DFT results

crystal	symmetry	case	method	remark	result
single Mn atom adsorbed at an A-type, square-microfaceted step of Pt(111)	-	-	GGA-PBEsol	the same calculation in r2SCAN+rVV10 missed its lab check on barriers	upper-terrace diffusion barrier (hopping) 0.162 eV; ledge diffusion barrier, hopping at the foot of the step 0.633 eV; downhill hopping barrier across the step, from the upper edge 0.404 eV; Ehrlich–Schwöbel barrier via hopping (saddle-point energy at the step minus that on the terrace) 0.234 eV; activation energy for step descent via the exchange mechanism, starting at the upper edge 0.457 eV; additional step-edge barrier for exchange descent, taken as descent saddle energy minus terrace saddle energy 0.287 eV
Al₃Ni₂	P3̄m1	sulfur trapped by the nickel vacancy, S in 7-fold Al coordination	r2SCAN+rVV10 on rescaled r2SCAN geometries	not checked against measurements; the lowest interstitial has a host atom off its site, which may take a high barrier to reach; in the undisturbed crystal it would dissolve less, bind to vacancies more strongly and perhaps move faster	binding energy E_b between the vacancy and the S interstitial (zero-point vibrations omitted, positive if binding is favourable) 1.39 eV; E_b(S–vacancy) for interstitial S (positive = bound, incl. r²SCAN ZPE) 1.39 eV
α-cristobalite SiO₂(101) surface with 4.9 single silanol groups per nm²	-	band of the bend of OH bonded to Si (one mode per cell) at the reacting site after the step O-Hf(C5H5)(NMe2)(OH)* + H2O → O-Hf(C5H5)(OH)2* + HNMe2 (earlier: HfCp(NMe2)3 binds at O-H and loses NMe2 as HNMe2, then H2O replaces the grafted group's NMe2 with OH, releasing HNMe2), simulation cell of 1.6 nm²	r2SCAN+rVV10	not checked against measurements; the product may have lower forms	integrated IR absorption intensity per cell, polarised along the surface normal 100 km/mol
bixbyite In₂O₃	Ia3̄	(Fᵢ–Mo_In) defect complex, charge +1, spin 1/2, on the In site with 6 O at a mean 2.19 Å, about C1 symmetry, nucleus: Mo with 6 O at 1.85 to 2.18 Å and 1 F at 2.07 Å, part of the defect and with the most spin	r2SCAN on HSE06 geometries	transition-metal guests' couplings missed their lab check; the orbital term is left out, and may be large	isotropic ⁹⁵Mo hyperfine coupling a 90.5 MHz; anisotropic ⁹⁵Mo hyperfine constant b (A∥ = a + 2b) 31.8 MHz
inward transport of N at the Si-terminated hexagonal MoSi₂(101̄1) surface	-	5.6 nitrogen adatoms per square nanometer (4 per cell), all left on the surface but the most weakly bound, which moves from its best buried site no deeper than 2.15 Å to its best site 2.15 to 4.3 Å deep	r2SCAN+rVV10 + harmonic transition-state theory on rescaled rev-vdW-DF2 geometries and vibrations	not checked against measurements; the layer reconstructs the surface, and other reconstructions may be lower; metastable, as a structure with another adatom moved lies lower; a lower route may have been missed	decadic logarithm of the 200 °C rate coefficient in s⁻¹ -14.5; decadic logarithm of the 300 °C rate coefficient in s⁻¹ -9.7; decadic logarithm of the 400 °C rate coefficient in s⁻¹ -6.3
reaction AlCpCl* → Al(Cp)* + Cl* on Al/Rh-terminated RhAl(110)	-	-	harmonic transition-state theory on rev-vdW-DF2	this method missed its lab check on barriers; an adsorbate's ring lies on the surface, and has nearly left its metal	log10 of the forward rate constant in s⁻¹ at 200 °C 6.8; log10 of the forward rate constant in s⁻¹ at 300 °C 8.1; log10 of the forward rate constant in s⁻¹ at 400 °C 9.0
polar orthorhombic (Pca21) Hf0.25Zr0.75O2 with Si on 6.25% of the cation sites	-	stress-free, one quasi-random Zr23Hf7Si2O64 cell, single domain, axis 1 the long one and 3 along the polarization as counted from fluorite	GGA-PBEsol	not checked against measurements; a more distorted form of the stress-free polar phase is lower	piezoelectric stress coefficient e33 -1.97 C/m²; piezoelectric stress coefficient e31 -2.07 C/m²; piezoelectric stress coefficient e32 -1.81 C/m²; piezoelectric stress coefficient e15 -0.44 C/m²; piezoelectric stress coefficient e24 1.05 C/m²
one Hf adatom at the triangular-microfaceted B step of the Rh(111) surface	-	-	transition-state theory on PBEsol	the same calculation in r2SCAN+rVV10 missed its lab check on barriers	hopping rate per path along the step edge, at its foot, at 25 °C 120000 s⁻¹; hopping rate per path along the step edge, at its foot, at 100 °C 3.1e+06 s⁻¹; hopping rate per path along the step edge, at its foot, at 250 °C 1.2e+08 s⁻¹; hopping rate per path along the step edge, at its foot, at 400 °C 9.5e+08 s⁻¹
Gd-substituted Pbca HfO₂ (antipolar orthorhombic), Gd/(all cations) = 12.5%, compensating O vacancy site fraction = 3.12%	-	on a (001) polar-phase template at -2% epitaxial strain, in its own energetically favored orientation, one Hf₂₈Gd₄O₆₂ quasirandom configuration	r2SCAN+rVV10	-	average AIM (Bader) charge of Gd 2.20 e; average AIM (Bader) charge of Hf 2.72 e; average AIM (Bader) charge of O -1.37 e
wurtzite AlN	P63mc	interstitial N, net spin 2 μB at charge +1 and 1 μB at charge 0	DD-r2SCAN	other motions may carry the capture; such barriers missed their lab check, and real ones can be far lower	Marcus activation energy for electron capture by the defect in charge state +1 1.22 eV
rutile (TiO₂)	-	(V_O–Mg_Ti) defect complex, charge -1, spin 1/2, about C1 symmetry, nucleus: Ti with 6 O at 1.92 to 2.00 Å, 3.58 Å from the atom with the most spin, mean of 2 alike	PBEsol on HSE06 geometries	not checked against measurements	e²qQ/h of ⁴⁷Ti -12.1 MHz
reaction Ru(Me-amd)2(CO)2* → Ru(Me-amd)2(CO)* + CO* on Ru/Si-terminated CsCl-type RuSi(110)	-	Me-amd: N,N'-dimethylacetamidinate	r2SCAN+rVV10//rev-vdW-DF2	the same calculation in rev-vdW-DF2 missed its lab check; the barrier may be too low, as DFT didn't follow the whole path	barrier height from the adsorbed reactant to the transition state 0.01 eV; apparent activation barrier, referenced to the gas-phase reactant -1.51 eV
cubic Y₂O₃	-	Bi_Y center, 6-fold O-coordinated Y site, mean distance 2.28 Å, total magnetic moment 1 μB for q = -1 and 0 μB for q = -2, metastable configuration for q = -1	r²SCAN	one charge is never the lowest (negative U); such energies were too low in their lab check	vertical excitation energy from the defect level to the CBM, initial charge state -2 2.00 eV
B_int inside the layer in free-standing InSe monolayer	-	-	r2SCAN+rVV10 + SOC	such values missed their lab check	transition level ε(2+/1+) measured from the VBM -0.66 eV; transition level ε(2+/1+) measured down from the CBM 2.70 eV; vacuum-aligned ε(+2/+1) -6.90 eV
Al(N(CH3)2)F adsorbed on Al-terminated D023-ZrAl3(110)	-	-	r2SCAN+rVV10//rev-vdW-DF2	the same calculation in rev-vdW-DF2 missed its lab check	formation energy relative to Al(s), CH₄(g), NH₃(g), HF(g) and H₂(g) -1.38 eV
vacant O site near the boundary between non-crystalline Al₂O₃ and non-crystalline InGaZnO₄	-	d_int = 2.5 Å (in a-InGaZnO₄, from interface #2)	r²SCAN	one site in one model; one charge is only metastable; the defect moves or rebonds away from this site; a lower state of another sort isn't counted; a nearby site is lower; a lower structure may be missing; the same calculation in HSE06 missed its lab check	defect level (+2/+1) above E_V of a-InGaZnO₄ 3.54 eV